First-principles data

* NH-terminated TiN(111) (1 ML of NH on the sites of the next N layer), N atom (in C6H18N3Ti; bonded to 2 H and Ti) of the adsorbed product of the step N-Ti(NEtMe)3* + NH3 → N-Ti(NH2)(NEtMe)2* + HNEtMe (earlier: Ti(NEtMe)4 binds at N-H and loses NEtMe as HNEtMe), adsorption density 1.08 nm⁻²: PBEsol ΔSCF on r2SCAN+rVV10 geometries (remark: its lab check passed, but had no case like this; an idealized termination; the product may have lower forms; the hole is probably overscreened in this small cell) core-level N 1s binding energy (from the Fermi level, calibrated to one measured line) 397.68 eV, core-level N 1s binding-energy shift (relative to the substrate's own line) 0.25 eV
* hydroxylated m-HfO$_{2}$($\bar{1}$11) slab with 2.3 singly coordinated and 2.3 bridge-bonded OH groups per nm² of surface, N atom (in C12H29N3Ta; bonded to C and Ta, and to Hf of the surface) of the adsorbed product of the step O-H* + Ta(NtBu)(NEt2)3 → O-Ta(NtBu)(NEt2)2* + HNEt2, adsorption density 0.76 nm⁻²: HSE06 ΔSCF on r2SCAN+rVV10 geometries (remark: its lab check passed, but had no case like this; the product may have lower forms) core-level N 1s binding energy (from the vacuum level of the adsorbate-free surface, calibrated to one measured line) 401.53 eV
* (NH$_{2}$ + H)/GaN(10$\bar{1}$0) (one Ga-NH$_{2}$ bond per top Ga, one N-H bond per top N), surface N atom (bonded to 2 H and Ga, and to Ga of the adsorbate; donating an H bond to N; level with the adsorbate-free surface's top heavy atom) beside the adsorbed product of the step N-H* + GaMe3 → N-GaMe2* + CH4, adsorption density 1.01 nm⁻²: HSE06 ΔSCF on r2SCAN+rVV10 geometries (remark: its lab check passed, but had no case like this; the product may have lower forms) core-level N 1s binding energy (from the vacuum level of the adsorbate-free surface, calibrated to one measured line) 402.84 eV, core-level N 1s binding-energy shift (relative to the substrate's own line) 1.66 eV